Simulation summary

We ran r2SCAN on Y₈Ge₃AsS₄ [#166] and found that its absorption cross section per unit volume of a small sphere in water from 400 to 700 nm is 15 μm²/μm³ and its absorption cross section per unit volume of a small sphere in water from 700 to 1350 nm is 6.3 μm²/μm³. We ran r2SCAN on ordered Ta₀.₅Nb₀.₅Ni₂Ir [#38] and found that its absorption cross section per unit volume of a small sphere in water from 400 to 700 nm is 7.6 μm²/μm³ and its absorption cross section per unit volume of a small sphere in water from 700 to 1350 nm is 2.7 μm²/μm³. We ran r2SCAN on Sc₂B₃C [#25] and found that its absorption cross section per unit volume of a small sphere in water from 400 to 700 nm is 14 μm²/μm³ and its absorption cross section per unit volume of a small sphere in water from 700 to 1350 nm is 12 μm²/μm³. When Ca₄HfTa₃N₈ [#166] is calculated with r2SCAN, the absorption cross section per unit volume of a small sphere in water from 400 to 700 nm is 11 μm²/μm³ and the absorption cross section per unit volume of a small sphere in water from 700 to 1350 nm is 26 μm²/μm³.